Computed values

compound  theory  remark  result
amorphous In2O3-Ga2O3-MgO-ZnO (26.9 mol% Ga2O3, 20.2 mol% MgO and 11.8 mol% ZnO, balance In2O3)  r²SCAN+rVV10  a learned potential made the glass  harmonic cV at 100 K 0.185 J/g·K; harmonic cV at 150 K 0.274 J/g·K; harmonic cV at 200 K 0.342 J/g·K; harmonic cV at 250 K 0.392 J/g·K; harmonic cV at 300 K 0.428 J/g·K; harmonic cV at 400 K 0.473 J/g·K
amorphous ZrO2-La2O3 (30.7 mol% La2O3, balance ZrO2)  r²SCAN+rVV10  a learned potential made the glass  high-frequency relative permittivity (ε∞) 4.34; relative permittivity εr (static) 25.0